First-principles data

the F-43m GaP host with carbon incorporated at 3.12% of the gallium lattice positions (7.7×10²⁰ cm⁻³) (periodic neutral impurities, r2SCAN lattice of the undoped host, spin-orbit coupling neglected) was studied in LAK on r2SCAN geometries (remark: not checked against measurements), where its calculated mean energy of the majority-spin impurity band in the gap (above the valence band edge) equals 1.61 eV, its calculated bottom of the majority-spin impurity band in the gap (above the valence band edge) equals 1.21 eV, its calculated top of the majority-spin impurity band in the gap (above the valence band edge) equals 1.73 eV, its filling of the majority-spin impurity band in the gap equals 73 %, its share on C of the majority-spin impurity band in the gap equals 19 % and its share on C's neighbors of the majority-spin impurity band in the gap equals 35 %.
Within HSE06 on r2SCAN geometries, c-Si (Fd-3m) containing 1.5×10²¹ Mn atoms per cm³ on lattice sites (3.12 at.%) (periodic neutral impurities, r2SCAN lattice of the undoped host, spin-orbit coupling neglected) (remark: not checked against measurements; its carriers are neither clearly free nor bound; the valence band edge is ill-defined) is found to have a calculated mean energy of the majority-spin impurity band in the gap (above the valence band edge) of 0.48 eV, a calculated bottom of the majority-spin impurity band in the gap (above the valence band edge) of 0.01 eV, a calculated top of the majority-spin impurity band in the gap (above the valence band edge) of 1.07 eV, a filling of the majority-spin impurity band in the gap of 33 %, a share on Mn of the majority-spin impurity band in the gap of 23 % and a share on Mn's neighbors of the majority-spin impurity band in the gap of 33 %.
Within LAK on r2SCAN geometries, heavily doped InGaZnO₄ (R3m) in which 1.4×10²¹ vanadium atoms per cm³ replace 11.1% of the zinc atoms (periodically doped crystal, Ga and Zn segregated by layer, neutral dopants, cell held at the pristine r2SCAN size and shape, no spin-orbit interaction) (remark: not checked against measurements) is found to have a calculated mean energy of the majority-spin impurity band in the gap (above the valence band edge) of 1.93 eV, a calculated bottom of the majority-spin impurity band in the gap (above the valence band edge) of 1.92 eV, a calculated top of the majority-spin impurity band in the gap (above the valence band edge) of 1.94 eV, a filling of the majority-spin impurity band in the gap of 100 %, a share on V of the majority-spin impurity band in the gap of 83 % and a share on V's neighbors of the majority-spin impurity band in the gap of 10 %.
GaAs (F-43m) at 6.25% Zr occupancy of the Ga site (1.4×10²¹ Zr atoms per cm³) (periodic neutral impurities, r2SCAN lattice of the undoped host, spin-orbit coupling neglected) was studied in HSE06 on r2SCAN geometries (remark: not checked against measurements), where its calculated mean energy of the majority-spin impurity band in the gap (above the valence band edge) equals 1.45 eV, its calculated bottom of the majority-spin impurity band in the gap (above the valence band edge) equals 1.27 eV, its calculated top of the majority-spin impurity band in the gap (above the valence band edge) equals 1.60 eV, its filling of the majority-spin impurity band in the gap equals 77 %, its share on Zr of the majority-spin impurity band in the gap equals 66 % and its share on Zr's neighbors of the majority-spin impurity band in the gap equals 4 %.
bulk SnO₂ (P42/mnm) in which V substitutes for 4.17 mol% of the Sn (dopant density 1.1×10²¹ cm⁻³) (periodic neutral impurities, r2SCAN lattice of the undoped host, spin-orbit coupling neglected) was studied in r²SCAN (remark: not checked against measurements), where its calculated mean energy of the majority-spin impurity band in the gap (above the valence band edge) equals 0.86 eV, its calculated bottom of the majority-spin impurity band in the gap (above the valence band edge) equals 0.85 eV, its calculated top of the majority-spin impurity band in the gap (above the valence band edge) equals 0.86 eV, its filling of the majority-spin impurity band in the gap equals 100 %, its share on V of the majority-spin impurity band in the gap equals 82 % and its share on V's neighbors of the majority-spin impurity band in the gap equals 6 %.
Within TASK on r2SCAN+rVV10 geometries, 2H-MoSe₂ (P63/mmc) with a substitutional F_Se density of 3.2×10²⁰ cm⁻³ (1% of the Se sublattice) (bulk vdW solid, neutral dopant array, undoped-host lattice parameters from r2SCAN+rVV10, site point group m, SOC off) (remark: not checked against measurements; another form is close in energy, and other methods may prefer it) is found to have a calculated mean energy of the majority-spin impurity band in the gap (above the valence band edge) of 0.40 eV, a calculated bottom of the majority-spin impurity band in the gap (above the valence band edge) of 0.39 eV, a calculated top of the majority-spin impurity band in the gap (above the valence band edge) of 0.40 eV, a filling of the majority-spin impurity band in the gap of 100 %, a share on F of the majority-spin impurity band in the gap of 5 % and a share on F's neighbors of the majority-spin impurity band in the gap of 63 %.
Within HSE06 on r2SCAN+rVV10 geometries, 2H-MoS₂ (P63/mmc) with a substitutional I_S density of 7.7×10²⁰ cm⁻³ (2.08% of the S sublattice) (layered bulk, neutral dopants in a periodic supercell, undoped r2SCAN+rVV10 lattice parameters, without SOC) (remark: not checked against measurements; its carriers are neither clearly free nor bound) is found to have a calculated mean energy of the majority-spin impurity band in the gap (above the valence band edge) of 1.25 eV, a calculated bottom of the majority-spin impurity band in the gap (above the valence band edge) of 1.00 eV, a calculated top of the majority-spin impurity band in the gap (above the valence band edge) of 1.32 eV, a filling of the majority-spin impurity band in the gap of 50 %, a share on I of the majority-spin impurity band in the gap of 10 % and a share on I's neighbors of the majority-spin impurity band in the gap of 56 %.